Calculated properties

Formula, Symmetry, System, Method, ΔE_sub [eV]
Al4CuPdY2, "Amm2, No. 38", "Ga at the Al position (12-fold site), 1 in 16", HSE06, -0.1